Computed values

Within RPBE//rev-vdW-DF2, the elementary step AlH(CH3)* → Al(CH3)* + H* on the Al/Cu-terminated θ-CuAl2(101) surface (remark: this method puts whole depositions too far uphill) is found to have an energy of reaction with all species adsorbed separately of -0.21 eV.

Within RPBE//rev-vdW-DF2, CH3CH2I* → C2H5* + I* on Ru(0001) already carrying 5.9 × 10¹⁴ CH3/cm² (in-plane cell area 1.02 nm²) (remark: not checked against measurements) is found to have an energy of reaction with all species adsorbed separately of -1.06 eV.